Calculated properties

* one S atom on free-standing monolayer h-BN with a vacancy cluster of one B and its three nearest neighbours: RPBE-D3(0) on r²SCAN+rVV10 geometries (remark: r2SCAN+rVV10 missed the one such barrier measured; bonds of the sheet break open; partly strain, at r2SCAN+rVV10's lattice constant) transition-state energy for permeation relative to the free atom -4.33 eV, energy at the transition state for passing through, with respect to adsorption on the pristine sheet -3.61 eV
* cubic Sc2O3 (Ia-3), N on O's site next to Zr on Sc's site, charge 0, on the Sc site with 6 O at 2.08 to 2.16 Å, atom: O with 1 Zr at 2.09 Å and 3 Sc at 2.13 to 2.20 Å, 2.1 Å from the defect: r2SCAN net Bader charge on O in the ground state -1.38 e, Bader charge difference Δq of O (defective minus pristine crystal) 0.00 e
* amorphous Ga-Zn oxide (Ga:Zn = 1:5), Zn atom (bonded to 4 O; 3.90 Å from the defect) at an O vacancy (charge 0; the missing O was bonded to 1 Ga and 2 Zn; nearest metals Zn at 1.6 Å, Zn at 1.6 Å, Ga at 1.6 Å, Zn at 3.2 Å and Zn at 3.4 Å): HSE06 on r²SCAN geometries (remark: such values missed their lab check; a learned potential made the glass) ⁶⁷Zn C_Q 27.5 MHz
* amorphous indium gallium zinc oxide with an atomic ratio of In:Ga:Zn = 4:1:1, In atom (with a share of the trapped electrons; neighbours O at 2.10, 2.13, 2.18 and 2.47 Å; H at 2.29 Å; nearest metal In at 3.18 Å; 1.85 Å from the defect) at an O vacancy holding one H (charge -1; as H on metal; the missing O was bonded to 4 In; nearest metals In at 1.9 Å, In at 1.9 Å, In at 2.2 Å, In at 2.7 Å and In at 3.9 Å): r2SCAN (remark: a learned potential made the glass; it may ionize in a larger cell; metals trap two of the electrons, and in HSE06 such forms are almost never as stable as charge +1) change in atomic-sphere s occupancy Δn_s (same atom, with the defect minus without) 0.05
* zinc-blende GaAs (F-43m), interstitial Co, charge +1, 2 unpaired electrons: r2SCAN isotropic on-site force constant of Co 2.8 eV/Å²
* wurtzite aluminium nitride (No. 186), Si_{Al}-Vac_{N} complex, charge -3, spin 1/2, about Cs symmetry, nucleus: Al with 4 N at 1.81 to 1.93 Å, 3.24 Å from the atom with the most spin, mean of 2 alike: HSE06 (remark: the isotropic part lacks core polarization) a_iso(²⁷Al) -4.63 MHz, axial part b of the aluminum-27 hyperfine interaction (A∥ = A_iso + 2b) 0.24 MHz
* hydroxylated rutile-phase SnO2(110) bearing 4.7 terminal and 4.7 bridging OH groups per nm², reaction O-H* + O-Sn(OH)3* → (O)2Sn(OH)2* + H2O (condensation; following O-H* + SnCl4 → O-SnCl3* + HCl and then O-SnCl3* + H2O → O-SnCl2(OH)* + HCl and then O-SnCl2(OH)* + H2O → O-SnCl(OH)2* + HCl and then O-SnCl(OH)2* + H2O → O-Sn(OH)3* + HCl; the grafted Sn is bonded to one O and one OH of the surface), lateral cell area of 1.29 nm²: RPBE//r²SCAN+rVV10 (remark: not checked against measurements; sensitive to the slab's thickness) energy barrier 0.00 eV, max(E_j − E_i) over all states i and later states j of the reaction path, including the desorbed state 0.58 eV
* aqueous [Ag(C5H7O2)(OH)]⁻, linear, singlet, ligand bound by 1 C; ligand, in any protonation state: acetylacetonate: ωB97M-V/SMD//B3LYP-D4 with 12 explicit outer waters combined IAO charge of all outer-sphere H2O molecules -0.38 e
* bare monoclinic HfO2(-111), C atom (bonded to 3 H and Si; one of 3 alike) of intact adsorbed SiMe3(OMe), coverage 0.76 per nm²: HSE06 ΔSCF on r²SCAN+rVV10 geometries (remark: not checked against measurements) core-level C 1s binding-energy shift relative to C bonded to 3 H and Si in gaseous SiMe3(OMe) 0.38 eV
* tetragonal copper dialuminide (No. 140), free-standing (100) nanofilm (thickness 1.1 nm), atomic layers: 11, termination: Al on both faces, as-cut spacing to next Al layer: 1.09 Å, adsorbate: ordered F on top face, coverage: 3.5 atoms/nm², temperature: 300 K, transport direction: [010]: PBEsol on rescaled r²SCAN geometries (remark: not checked against measurements; partly reconstructed from the ideal cut) G_ball/W (ΔE_F = -0.2 eV) 9.98 G₀/nm, G_ball/W (ΔE_F = -0.1 eV) 10.4 G₀/nm, G_ball/W (ΔE_F = +0.1 eV) 10.1 G₀/nm, G_ball/W (ΔE_F = +0.2 eV) 10.2 G₀/nm
* P-doped GaSb (F-43m, 5.5×10²⁰ cm⁻³, 3.12% of Sb sites substituted), periodically repeated neutral impurities, r2SCAN+rVV10 lattice of the pure host: r2SCAN average linear lattice strain if the cell were allowed to relax -0.343 %, relative change in lattice parameter per unit dopant concentration -6.24 Å^3
* SiHCl3* dissociation into SiCl3* and H* on Si-terminated TaSi2(10-12) with 7.9 preadsorbed Br atoms per nm², lateral cell area: 1.53 nm²: rev-vdW-DF2 (remark: this method missed its lab check on clean surfaces' barriers; the layer has a lower arrangement that the search missed; the barrier may be too high, as the path starts above the reactants' lowest state; the surface itself rearranges; the layer rearranges into a higher form than its reference, and a lower one may exist; may include a further rebuilding of the surface) E_TS − E(gas-phase reactant) 1.84 eV
* amorphous indium gallium zinc oxide with an atomic ratio of In:Ga:Zn = 3:2:1, Ga atom (neighbours O at 1.82, 1.83, 1.84 and 1.93 Å; nearest metal In at 3.10 Å; 2.08 Å from the defect) at an O vacancy (charge +2; the missing O was bonded to 1 In, 1 Ga and 1 Zn; nearest metals Ga at 2.1 Å, Zn at 2.1 Å, In at 2.2 Å, Ga at 3.1 Å and Ga at 3.3 Å): r²SCAN ΔSCF (remark: not checked against measurements; a learned potential made the glass; without the cell's charged background, about 0.2 eV higher per unit of positive charge) Ga 2p core-level binding energy shift relative to the Ga average in the defect-free film 0.54 eV
* periclase (magnesium monoxide), N_{O}-Na_{Mg} complex, charge 0, spin 1, about C2v symmetry, nucleus: O with 5 Mg at 2.02 to 2.12 Å and 1 Na at 2.22 Å, 3.08 Å from the atom with the most spin, mean of 4 alike: HSE06 ¹⁷O HFC principal value A_ii (lowest in magnitude) 0.65 MHz, ¹⁷O HFC principal value A_ii (second largest in magnitude) 0.67 MHz, ¹⁷O A-tensor eigenvalue of largest magnitude -5.99 MHz, core correction A_1c to the ¹⁷O Fermi-contact hyperfine coupling 1.62 MHz
* α-cristobalite SiO2(101) with 4.9 single silanols per nm², band of the bend of OH bonded to Si (mixed with the Si-O stretch of OH bonded to Si; motion of the slab's own bonds; the lower in wavenumber of 2 such; 2 modes per cell) at the reacting site after the step Hf-O-H* + HfCl4 → Hf-O-HfCl3* + HCl (earlier: HfCl4 binds at O-H and loses Cl as HCl, then H2O replaces the grafted group's Cl with OH, releasing HCl (three times)), 1.6 nm² cell: r²SCAN+rVV10 (remark: such values missed their lab check in r2SCAN+rVV10; the product may have lower forms) harmonic band position averaged over modes with intensities as weights 865 cm^-1, harmonic frequency with H replaced by D 650 cm^-1
* gas-phase protolysis NbH3Cp2 + CH3OH → NbH3(CH3O)Cp + CpH: ωB97M-V//ωB97X-D3(BJ) (remark: this method missed its lab check on activation energies) enthalpic barrier at 298 K from infinitely separated reactants along the singlet reaction path 150.3 kJ/mol